DFT results

1. initially bare TiN(100), after 11.2 exchanges per nm² of N for 2 O, one impact of a neutral 25 eV Ar atom, incident along the normal, on a line that passes 1.72 Å from O 0.4 Å above the top and 1.61 Å from O 0.2 Å above the top, slab at 0 K: r²SCAN molecular dynamics (remark: one trajectory, not a mean) kinetic energy of the atoms that stay (at the run's end, after 325 fs) 5.96 eV, gain in potential energy (at the run's end, after 325 fs) 6.16 eV, energy carried off by the damping that stands for the surrounding solid (at the run's end, after 325 fs) 10.13 eV
2. unsupported monolayer h-BN, one impact of a neutral 25 eV Cl atom, incident along the normal, on a line that passes 0.71 Å from B at the top and 0.73 Å from N at the top, slab at 0 K: r²SCAN molecular dynamics (remark: an atom too slow to escape was removed all the same; one trajectory, not a mean) kinetic energy of the atoms that stay (at the run's end, after 375 fs) 9.00 eV, gain in potential energy (at the run's end, after 375 fs) 7.46 eV, energy carried off by the damping that stands for the surrounding solid (at the run's end, after 375 fs) 8.69 eV
3. amorphous Si3N4 with NH2 and NH (rearranged configuration), one impact of a neutral 35 eV Ar atom, incident along the normal, on a line that passes 1.12 Å from N 4.2 Å below the top and 0.41 Å from Si 5.2 Å below the top, slab at 0 K: r²SCAN molecular dynamics (remark: one trajectory, not a mean; a learned potential made the glass) kinetic energy of the atoms that stay (at the run's end, after 326 fs) 6.48 eV, gain in potential energy (at the run's end, after 326 fs) 6.98 eV, energy carried off by the damping that stands for the surrounding solid (at the run's end, after 326 fs) 19.17 eV
4. Mo(110) with 0.5 ML O in threefold hollows, (2×1), one impact of a neutral 50 eV Ar atom, incident along the normal, aimed at a point 0.1 Å from the middle of the widest gap between the top atoms, on a line that passes 1.57 Å from Mo 0.1 Å below the top and 1.60 Å from Mo 0.1 Å below the top, slab at 0 K: r²SCAN molecular dynamics (remark: one trajectory, not a mean) kinetic energy of the atoms that stay (at the run's end, after 420 fs) 11.15 eV, gain in potential energy (at the run's end, after 420 fs) 15.21 eV, energy carried off by the damping that stands for the surrounding solid (at the run's end, after 420 fs) 16.65 eV
5. bare Ge(100)-p(2×2) surface with asymmetric dimers, one impact of a neutral 15 eV Ar atom, incident along the normal, aimed at a point 0.1 Å from the highest Ge atom, on a line that passes 0.10 Å from Ge at the top and 1.87 Å from Ge 1.6 Å below the top, slab at 0 K: r²SCAN molecular dynamics (remark: the slab is thin for this impact; one trajectory, not a mean) kinetic energy of the atoms that stay (at the run's end, after 543 fs) 2.53 eV, gain in potential energy (at the run's end, after 543 fs) 7.68 eV, energy carried off by the damping that stands for the surrounding solid (at the run's end, after 543 fs) 3.85 eV
6. Cl-passivated 2×1 Si(100) surface with each dimer atom capped by a single Cl, one impact of a neutral 50 eV Xe atom, incident along the normal, aimed at a point 0.1 Å from the highest Si atom, on a line that passes 0.75 Å from Cl 1.9 Å above the top and 0.10 Å from Si at the top, slab at 0 K: r²SCAN molecular dynamics (remark: one trajectory, not a mean) kinetic energy of the atoms that stay (at the run's end, after 828 fs) 7.31 eV, gain in potential energy (at the run's end, after 828 fs) 14.65 eV, energy carried off by the damping that stands for the surrounding solid (at the run's end, after 828 fs) 26.21 eV
7. SiO2(101) (α-cristobalite), 4.9 nm⁻² single silanols + 2.5 nm⁻² added HCl, one impact of a neutral 25 eV Ar atom, incident along the normal, aimed at a point 0.1 Å from the highest Si atom, on a line that passes 1.16 Å from H 0.5 Å above the top and 0.81 Å from O 0.1 Å below the top, slab at 0 K: r²SCAN molecular dynamics (remark: the total energy wasn't well conserved; one trajectory, not a mean) kinetic energy of the atoms that stay (at the run's end, after 536 fs) 2.54 eV, gain in potential energy (at the run's end, after 536 fs) 3.28 eV, energy carried off by the damping that stands for the surrounding solid (at the run's end, after 536 fs) 18.30 eV